DFT results

Within r2SCAN+rVV10 with HSE06 band edges, a substitutional lead impurity at the germanium site in cristobalite-like germanium(IV) selenide (I4̄2d, no. 122) (remark: spin-orbit coupling matters here, and is left out) is found to have a (0/2-) CTL above the VBM of 1.56 eV and a (0/2-) CTL below the CBM of 0.81 eV.
The reaction HCl(g) → Cl(surface) + 1/2 H2(g) on initially bare Ru(10-10), after adsorbing 1.1 Cl per nm² (0.92 nm² cell) was studied in r2SCAN+rVV10 (remark: this method missed its lab check; its electronic state is in doubt; r2SCAN+rVV10's magnetism here may be an artefact), where its cumulative average reaction energy up to this coverage, starting from zero equals -1.85 eV.
a Ga vacancy near the interface of SiO₂ on the polar faces of Al₀.₂₅Ga₀.₇₅N (3.9 Å into the Al₀.₂₅Ga₀.₇₅N from interface 2 (N-face (0001̄) Al₀.₂₅Ga₀.₇₅N against SiO₂), site bonded to 4 N) was studied in DFT (r2SCAN) (remark: one site in one model; not converged with the cell's size; an unsure charge correction; the same calculation in HSE06 missed its lab check), where its thermodynamic charge transition level ε(-1/-2) referenced to the Al₀.₂₅Ga₀.₇₅N valence band maximum equals 1.30 eV and its thermodynamic charge transition level ε(-2/-3) referenced to the Al₀.₂₅Ga₀.₇₅N valence band maximum equals 1.68 eV.
A substitutional tungsten impurity at the hafnium site in ordered Hf₀.₅Zr₀.₅O₂ (Pc, no. 7) (polar orthorhombic phase, Hf and Zr in alternate (001) planes, charge -2, spin 1, about C1 symmetry, nucleus: O with 2 Zr at 1.99 to 2.10 Å and 1 W at 2.07 Å, 2.07 Å from the atom with the most spin) was studied in r2SCAN on HSE06 geometries (remark: this charge is never the stable one; the sign means little, as η is near 1), where its ¹⁷O nuclear quadrupole coupling e²Qq/h equals -1.87 MHz.
A Ga atom (bonded to 4 O; 3.82 Å from the defect) at an O vacancy (charge 0; the missing O was bonded to 2 In and 2 Ga; nearest metals In at 1.9 Å, Ga at 1.9 Å, Ga at 2.4 Å, In at 2.4 Å and In at 3.6 Å) in amorphous In-Ga-Zn-O (In:Ga:Zn = 2:3:1) was studied in DFT (r2SCAN) (remark: such values missed their lab check; a learned potential made the glass), where its ⁷¹Ga quadrupole coupling C_Q (eQV_zz/h) equals -12.2 MHz and its asymmetry parameter of the nuclear quadrupole interaction equals 0.87.
Within hybrid DFT (HSE06), the magnesium-hydrogen pair (Mg_{Al}–Hᵢ) in wurtzite aluminium nitride (charge +1, spin 1/2, about Cs symmetry, nucleus: N with 3 Al at 1.91 Å and 1 Mg at 2.23 Å, with the most spin) is found to have an isotropic ¹⁴N hfcc of 15.6 MHz, a ¹⁴N anisotropic hyperfine constant b (A∥ = a + 2b) of 29.8 MHz, an e²Qq/h (¹⁴N) of 5.09 MHz, a nuclear quadrupole coupling asymmetry η of 0.02, a net spin within the atom's Voronoi cell of 0.631 electrons and an integrated s spin density inside the atomic PAW sphere of 0.014 electrons.
Within PBE0-D3(BJ)/SMD//B3LYP-D4 with no outer waters, the aqueous conversion of [Hf(C3H4O3)(OH)4]²⁻ (distorted octahedral, singlet, ligand bound by 1 alcohol O and 1 carboxyl O) to [Hf(C3H5O3)(OH)5]²⁻ (octahedral, singlet, ligand bound by 1 carboxyl O, protonated at alcohol O) (balanced by liquid water; ligand, in any protonation state: L-lactate) (remark: not checked against measurements) is found to have a standard Gibbs energy change (ΔG°, 25 °C) of 31.2 kJ mol⁻¹.
Within hybrid DFT (HSE06), the hafnium-zirconium pair (Hf_{Si}–Zr_{Si}) in alpha-quartz silicon dioxide (lowest-energy structure taken separately for each charge) (remark: the pair may not be bound; the supercell may bias an open shell's anisotropy; depends on the cell's size; not checked against measurements) is found to have a (+1/0) charge transition level above the VBM at -1.5% hydrostatic volume change of 0.616 eV, a (+1/0) charge transition level above the VBM at +1.5% hydrostatic volume change of 0.472 eV, an ε(+1/0) − E_VBM at -2% biaxial (001) strain of 0.717 eV, an ε(+1/0) − E_VBM at +2% biaxial (001) strain of 0.349 eV, a (+1/0) charge transition level above the VBM at -1% strain under uniaxial stress along [100], most favorable defect orientation of 0.596 eV and a (+1/0) charge transition level above the VBM at +1% strain under uniaxial stress along [100], most favorable defect orientation of 0.478 eV.
Within harmonic transition-state theory on RPBE//rev-vdW-DF2, the SiH₂Cl₂* → SiHCl₂* + H* step on a NiSi(111) slab with Ni/Si termination and 1.9 Me-amd per nm² already adsorbed (1.54 nm² cell, Me-amd: N,N'-dimethylacetamidinate) (remark: the barrier may be too high, as the path starts above the reactants' lowest state; the layer rearranges into a higher form than its reference, and a lower one may exist; the search may have missed a lower arrangement of the layer; the saddle is mainly another motion than the bond's breaking) is found to have a base-10 logarithm of the reaction probability per incident gas molecule at 300 °C, if not blocked by the layer of -5.7.
[VO(C₆H₅O₂)₂(H₂O)₂]⁺(aq) (distorted octahedral, singlet, ligand bound by 2 phenolic O and 1 phenolic OH, protonated at coordinated phenolic O and phenolic O; ligand, in any protonation state: catecholate) was studied in B3LYP-D4/C-PCM with no outer waters, where its maximum harmonic vibrational wavenumber equals 3795 cm^-1.
Within rev-vdW-DF2, H transfer from adsorbed SiH₃N(CH₃)₂ to the surface, leaving adsorbed SiH₂N(CH₃)₂, on Si-terminated C54-TiSi₂(111) already bearing 3.7 N(CH₃)₂ per square nanometer (in-plane cell area 1.36 nm²) (remark: this method missed its lab check on clean surfaces' barriers; the layer rearranges into a higher form than its reference, and a lower one may exist; any barrier to entering the layer is left out) is found to have an E_a,app (from the gas-phase reactant) of 0.10 eV.
The recoil ejection of Zn from the surface of fluorinated wurtzite ZnO(0001), with 5.6 bridging F per nm² (outward kick perpendicular to the surface on the Zn atom (3 Zn-O plus 2 Zn-F surface bonds, 1.10 Å below the top atom), 1.08 nm² supercell at 0 K) was studied in DFT (r2SCAN) (remark: not checked against measurements), where its single-point removal energy of neutral Zn with no geometry optimization equals 8.28 eV.